Computed values

With HSE06 with charged-cell correction, we obtain for Nb-doped MoSe2 (10^20.67 cm⁻³) grown at 1100 °C with an anion share of 0.7 an acceptor level of 0.151 eV.

Calculations on cubic GaN, doped with 10^15 cm⁻³ Mg, grown at 800 °C with anion share 1 with our DFT code (r2SCAN) yield an acceptor level of 0.127 eV.

With HSE (33% exact exchange) with PBEsol spin-orbit shift, we obtain for GaSb doped to 10^19.35 cm⁻³ with zinc, grown at 425 °C in 10^−1 bar of hydrogen with the anion chemical potential a fraction 0.75 of the way from the anion-poor to the anion-rich limit, and subsequently annealed at 425 °C an acceptor level of 0.0106 eV.

Calculations on Li-doped SnSe (10^19.75 cm⁻³) grown at 500 °C with an anion share of 1 with HSE (33% exact exchange) yield an acceptor level of 0.00219 eV.

With HSE (33% exact exchange) with charged-cell correction, we obtain for carbon-doped GaP with a dopant concentration of 10^17.75 cm⁻³, annealed at 500 °C after growth at 1000 °C, an anion share of 0 and a hydrogen pressure of 10^−2 bar an acceptor level of 0.0393 eV.

With HSE (25% exact exchange in Si, 33% in Ge), we obtain for germanium doped with 10^19.92 gallium atoms/cm³ and 10^20 tin atoms/cm³ at a growth temperature of 900 °C an acceptor level of 0.00983 eV.

With HSE (25% exact exchange in Si, 33% in Ge), we obtain for Si, doped with 10^19.3 cm⁻³ B, grown at 1200 °C with 10^0 bar of hydrogen, annealed at 600 °C an acceptor level of 0.0283 eV.

Calculations on (Mg, In)-codoped AlN (10^16.2 and 10^19 cm⁻³, respectively) grown at 1400 °C and an anion share of 1 with VASP (PBEsol with hybrid band edges) yield an acceptor level of 1.22 eV.

Calculations on SnO2, doped with 10^16 cm⁻³ Ga, grown at 1300 °C with anion share 1 and 10^0 bar of hydrogen, annealed at 1000 °C with VASP (PBEsol with hybrid band edges) (remark: hydrogen from H2 or its compound with the anion, whichever gives it the lower chemical potential) yield an acceptor level of 0.708 eV.

With HSE06 with charged-cell correction, we obtain for Ta-doped WS2 (10^18.7 cm⁻³) grown at 700 °C with an anion share of 0.1 an acceptor level of 0.189 eV.

Calculations on GeO2 doped to 10^15 cm⁻³ with indium, grown at 1200 °C in 10^0 bar of hydrogen with the anion chemical potential a fraction 0.9 of the way from the anion-poor to the anion-rich limit, and subsequently annealed at 1000 °C with VASP (PBEsol with hybrid band edges) (remark: hydrogen from H2 or its compound with the anion, whichever gives it the lower chemical potential) yield an acceptor level of 0.112 eV.

Calculations on Cu2O doped to 10^18 cm⁻³ with lithium, grown at 1100 °C in 10^−2 bar of hydrogen with the anion chemical potential a fraction 0.7 of the way from the anion-poor to the anion-rich limit, and subsequently annealed at 400 °C with VASP (PBEsol with hybrid band edges) (remark: hydrogen from H2 or its compound with the anion, whichever gives it the lower chemical potential) yield an acceptor level of 0.145 eV and a log10 of the solubility per cm³ of 21.25.